compound & case & functional & remark & result \\
\hline
Ag(111) (clean surface) & ordered monolayer of the alcohol C12H26O (R-OH → RO* + ½ H2, R = dodecyl), 2-molecule cell, 5.56 molecules/nm² & rev-vdW-DF2 & this kind of calculation missed its lab check & SAM thickness (uncoated surface's top atom to molecules' top atom, H atoms excluded) 15.0 Å \\
initially bare tetragonal SrTiO3(001), SrO-ended, after replacing 7.4 O per nm² by S & simulation cell with a 1.21 nm² cross-section parallel to the surface & r2SCAN+rVV10 & a rebuilt layer, which a real surface needn't reach & number of back bonds broken in the simulation cell 3 \\